Computed values

We ran r2SCAN meta-GGA on La2Rh2Sn in C2/c and found that its ΔE_f is -0.9 eV per atom.

When yttrium monocarbide in C2/m is calculated with optB86b-vdW, the net magnetic moment μ is 0.0 Bohr magnetons per atom.

When Y6MgRh2 in Immm is calculated with r2SCAN meta-GGA, the mass density is 5.31 g/cm³, the ΔE vs. competing phases is 19 meV per atom, the cohesive energy per atom is 4.62 eV per atom and the electronic DOS g(E_F) is 0.97 per eV per atom.

When Tb2FeCo2 in Immm is calculated with r2SCAN meta-GGA, the bulk modulus K is 94 GPa.